First-principles data

r2SCAN+rVV10 gives a loss peak (mostly the O-H stretch of OH bonded to Ga and In; the lower in wavenumber of 2 such) in the infrared difference spectrum (after less before, reacting groups only, field normal to the surface, 20 cm-1 line width) of the step O-H* + AlMe3 → O-AlMe2* + CH4 on amorphous InGaZnO4 slab bearing 6.9 OH per square nanometer of surface (1.2 nm² per periodic cell) (remark: not checked against measurements; one small patch, and a learned potential made the glass; the product may have lower forms) a decrease in IR intensity per cell (single-line equivalent, matched by peak height) of 11 km/mol. r2SCAN+rVV10 gives a loss peak (mostly the antisymmetric Si-O stretch of O bonded to two Si) in the infrared difference spectrum (after less before, reacting groups only, field normal to the surface, 20 cm-1 line width) of the step O-SiMe3* + SiCl4 → O-SiCl3* + SiMe3Cl (earlier: SiMe3(NMe2) binds at O-H and loses NMe2 as HNMe2) on α-cristobalite SiO2(101) with a single-silanol density of 4.9 nm⁻² (1.6 nm² per periodic cell) (remark: not checked against measurements; the product may have lower forms) a decrease in IR intensity per cell (single-line equivalent, matched by peak height) of 350 km/mol. r2SCAN+rVV10 gives a loss peak (mostly the Si-H stretch of SiH2 bonded to three Ir; the lower in wavenumber of 2 such) in the infrared difference spectrum (after less before, reacting groups only, field normal to the surface, 20 cm-1 line width) of the step SiH3* → SiH2* + H* (earlier: SiH4 dissociates at its bond to H) on Ir(111) with no preadsorbed species (1.0 nm² per periodic cell) (remark: not checked against measurements; one H had left the Si atom beforehand, which the equation doesn't show; the product may have lower forms) a decrease in IR intensity per cell (single-line equivalent, matched by peak height) of 3.2 km/mol. r2SCAN+rVV10 predicts that a loss peak (mostly the O-H stretch of hydrogen-bonded OH bonded to two Zr) in the infrared difference spectrum (after less before, reacting groups only, field normal to the surface, 20 cm-1 line width) of the step O-H* + SiMe3(NMe2) → O-SiMe3* + HNMe2 on hydroxylated (001)-oriented monoclinic ZrO2 surface with 7.5 × 10¹⁴ bridging OH/cm² (1.1 nm² per periodic cell) (remark: not checked against measurements; the product may have lower forms) has a decrease in IR intensity per cell (single-line equivalent, matched by peak height) of 14 km/mol. r2SCAN+rVV10 gives a loss peak (mostly the O-H stretch of OH bonded to Hf) in the infrared difference spectrum (after less before, reacting groups only, field normal to the surface, 20 cm-1 line width) of the step O-H* + AlMe3 → O-AlMe2* + CH4 on hydroxylated monoclinic HfO2(-111), with 2.3 terminal OH and 2.3 bridging OH per nm² (1.3 nm² cell) (remark: not checked against measurements; the product may have lower forms) a decrease in IR intensity per cell (single-line equivalent, matched by peak height) of 13 km/mol. r2SCAN+rVV10 predicts that a loss peak (mostly the Si-H stretch of SiH bonded to three Si) in the infrared difference spectrum (after less before, reacting groups only, field normal to the surface, 20 cm-1 line width) of the step GaCl3(g) → GaCl2* + Cl* (at two bonded surface atoms (bare Si and bare Si)) on otherwise H-covered Si(110) (1.3 nm² cell) (remark: not checked against measurements; the product may have lower forms) has a decrease in IR intensity per cell (single-line equivalent, matched by peak height) of 27 km/mol.